Ti3Pd5 contact to diamond(110) | r2SCAN with HSE06 band edges (remark: this method failed its lab check) | n-type Schottky barrier: 4.29 eV | p-type Schottky barrier: 1.00 eV
BaAg5(10-10) on a potassium lanthanum sulfide (10-14) substrate | r2SCAN+rVV10 with HSE06 band edges (remark: this method failed a lab check: a barrier's change between two metals on one substrate) | n-type Schottky barrier: 1.11 eV | p-type Schottky barrier: 2.33 eV
2D heterostructure tungsten disulfide/WSi2N4 | HSE06 with r2SCAN's spin-orbit shift | theoretical band gap of WSi2N4: 2.730 eV | theoretical band gap of WS2: 2.044 eV
chromium(110)/calcium tungstate (001) | r2SCAN+rVV10 | vertical distance across the interface: 1.61 Å
Pm-3m TiIr3(110) on P31c Si3N4(10-10) | r2SCAN+rVV10 | shortest interatomic distance across the interface: 2.08 Å | interfacial dipole: -1.46 eV
W3Tl/amorphous hafnium silicate gate stack | r2SCAN with HSE06 band edges (remark: a learned potential made the glass; doubtful) | p-type Schottky barrier: 4.408 eV
SiGe (15.625% Ge)/germanium heterojunction, coherently strained to (001)-oriented Si0.84375Ge0.15625 | HSE06 with spin–orbit coupling | conduction band discontinuity ΔEc (positive if higher in Ge): 0.363 eV | valence band discontinuity ΔEv (positive if higher in Si0.84375Ge0.15625): -0.887 eV | theoretical band gap of Si0.84375Ge0.15625: 1.061 eV | theoretical band gap of Ge: 0.537 eV
carbon replacing germanium or silicon at the interface of C49-TiSi2(010) on Si0.5Ge0.5(001), incorporated dose: 1.62x10^14 at/cm2 | HSE (remark: another sort of site lies lower; a lone dopant may differ; an idealized interface; the same calculation in r2SCAN failed its lab check) | n-type SBH: 0.51 eV | Schottky barrier height for holes: 0.42 eV
Ti-for-Ni substitution at the NiSi/Si interface, NiSi(001) ∥ Si(001), incorporated dose: 1.12x10^14 at/cm2 | HSE (remark: an idealized interface; the same calculation in r2SCAN failed its lab check) | change in n-type Schottky barrier height (doped − undoped): -0.08 eV
cobalt(0001)/zinc fluoride (100) | r2SCAN+rVV10 with HSE06 band edges (remark: the interface didn't stay intact) | n-type Schottky barrier: 2.01 eV
YAg(100) on top of tetragonal barium titanate (100) | r2SCAN+rVV10 (remark: this method failed a lab check: work of separation) | separation work: 3.02 J/m2
P21 HfZrO4(001) [ferroelectric hafnia (100)] on P21/m Zn3Mo2O9(10-2) | r2SCAN+rVV10 with HSE06 band edges | valence band discontinuity ΔEv (positive if higher in HfZrO4): -0.34 eV | conduction band discontinuity ΔEc (positive if higher in HfZrO4): 0.98 eV